## K2GeSe3 (space group P-1)
r²SCAN+rVV10 results
cell volume per atom: 30.8 Å3/atom

## CaFe2O4-type BaHo2O4
r²SCAN results
cell volume per atom: 15.3 Å3/atom

## CeNiSb2 (space group P4/nmm)
r²SCAN+rVV10 results
cell volume per atom: 23.2 Å3/atom

## Tl7Bi (space group I4/mmm)
r²SCAN+rVV10 results
cell volume per atom: 29.6 Å3/atom